Ga3B2NP4 (space group R3m, #160), under +2.25% shear between [0001] and [11-20] by DFT (LDA) → energy relative to the unstrained structure 1.552 meV per atom, shear stress 1.521 GPa
alpha-cristobalite SiO2 (space group P43212), +4.5% shear strain between [001] and [100] by PET-MAD-S 1.6 (machine-learned potential) → energy relative to the unstrained structure 6.376 meV per atom, shear stress 3.131 GPa
Ga5AlP4As2 (space group P3m1), -0.8% uniaxial strain along [11-20] by PET-OMat-S (machine-learned potential) → energy relative to the unstrained structure 0.438 meV per atom, longitudinal stress in uniaxial tension (+) or compression (−) -0.819 GPa
Zr2PtNiSi4 (zirconium platinum nickel silicide) (space group Pm, #6), (001)-plane biaxial strain: +2%, cell clamped out of plane by PET-OMat-S (machine-learned potential) → energy relative to the unstrained structure 11.95 meV per atom, mean in-plane stress σ∥ (positive = tensile) 5.876 GPa
Ti4CN3 (space group C2/m, #12), under biaxial strain of -2% in the (010) plane by MACE-MPA-0 (machine-learned potential) → energy relative to the unstrained structure 14.63 meV per atom, mean in-plane stress σ∥ (positive = tensile) -12.62 GPa
BiSbS3, free-standing 2D crystal, in-plane uniaxial ε = +1.5%, ⊥ shortest lattice translation by DFT (PBE) → energy relative to the unstrained structure 1.311 meV per atom, 2D uniaxial stress σ (positive in tension) 1.028 N/m
Sc5InAlN7 (space group Cm), -2.4% biaxial strain in the (001) plane, other dimensions held by DFT (r2SCAN) (remark: doubtful) → energy relative to the unstrained structure 23.23 meV per atom
Pb10S9Se (space group C2/m, #12), +1.5% axial strain in the [001] direction by DFT (r2SCAN) → energy relative to the unstrained structure 1.163 meV per atom, longitudinal stress in uniaxial tension (+) or compression (−) 0.960 GPa
IrPtGeSi (space group Pm), +1.5% biaxial strain in the (001) plane by PET-OMAD-S (machine-learned potential) → energy relative to the unstrained structure 6.024 meV per atom, mean in-plane stress σ∥ (positive = tensile) 4.175 GPa
alpha-Fe, +0.75% axial strain in the [110] direction by DFT (PBEsol) (remark: doubtful) → energy relative to the unstrained structure 0.347 meV per atom
SnGeO4 (space group Cmmm, #65), under biaxial strain of -0.5% in the (001) plane by DFT (PBEsol) → energy relative to the unstrained structure 0.687 meV per atom, mean in-plane stress σ∥ (positive = tensile) -1.681 GPa
Mg2CdZnSe4 (magnesium cadmium zinc selenide) (space group P4/mmm, #123), (110)-plane biaxial strain: -2.25%, cell clamped out of plane by DFT (r2SCAN) → energy relative to the unstrained structure 11.76 meV per atom, mean in-plane stress σ∥ (positive = tensile) -4.234 GPa
layered LiCoO2, (0001)-plane biaxial strain: +3%, cell clamped out of plane by DFT (PBE) → energy relative to the unstrained structure 18.49 meV per atom, mean in-plane stress σ∥ (positive = tensile) 11.84 GPa
V2TaNbO8 (vanadium tantalum niobium oxide) (space group C222, #21), (001)-plane biaxial strain: -4.5%, cell clamped out of plane by SevenNet-0 (machine-learned potential) → energy relative to the unstrained structure 55.94 meV per atom, mean in-plane stress σ∥ (positive = tensile) -17.11 GPa
spinel CdAl2O4, +0.8% axial strain in the [001] direction by MACE-MPA-0 (machine-learned potential) → energy relative to the unstrained structure 0.185 meV per atom, longitudinal stress in uniaxial tension (+) or compression (−) 0.685 GPa
ZrTiSe4 (zirconium titanium selenide) (space group I-4m2, #119), +1.5% axial strain in the [100] direction by DFT (PBEsol) → energy relative to the unstrained structure 2.614 meV per atom, longitudinal stress in uniaxial tension (+) or compression (−) 2.463 GPa
In4PAs3 (space group P-43m, #215), -0.8% axial strain in the [111] direction by DFT (r2SCAN) → energy relative to the unstrained structure 0.567 meV per atom, longitudinal stress in uniaxial tension (+) or compression (−) -0.792 GPa
GeY2Sb2Te7 (space group P3m1, #156), (0001)-plane biaxial strain: +3%, cell clamped out of plane by DFT (LDA) → energy relative to the unstrained structure 16.33 meV per atom, mean in-plane stress σ∥ (positive = tensile) 2.666 GPa
GeSi7 (space group R3m, #160), under biaxial strain of -2.25% in the (0001) plane by DFT (PBEsol) → energy relative to the unstrained structure 14.40 meV per atom, mean in-plane stress σ∥ (positive = tensile) -5.150 GPa
Sn7Si9 (tin silicide) (space group R3m, #160), under biaxial strain of -3% in the (0001) plane by DFT (PBEsol) → energy relative to the unstrained structure 18.58 meV per atom, mean in-plane stress σ∥ (positive = tensile) -3.885 GPa
FeB-type YNi, under +3.38% shear between [010] and [001] by SevenNet-0 (machine-learned potential) → energy relative to the unstrained structure 1.180 meV per atom, shear stress 0.549 GPa
PtSe2 (platinum selenide), free-standing 2D crystal, in-plane uniaxial ε = +1%, ⊥ shortest lattice translation by DFT (PBEsol) → energy relative to the unstrained structure 0.786 meV per atom, 2D uniaxial stress σ (positive in tension) 0.718 N/m
GaAl6N7 (gallium aluminum nitride) (space group R3m, #160), (0001)-plane biaxial strain: +3%, cell clamped out of plane by PET-OMAD-S+D3(BJ) (machine-learned potential) → energy relative to the unstrained structure 27.80 meV per atom, mean in-plane stress σ∥ (positive = tensile) 13.39 GPa
Ti6VSiC4 (space group P-6m2, #187), (10-10)-plane biaxial strain: +3%, cell clamped out of plane by SevenNet-l3i5 (machine-learned potential) → energy relative to the unstrained structure 25.71 meV per atom, mean in-plane stress σ∥ (positive = tensile) 10.48 GPa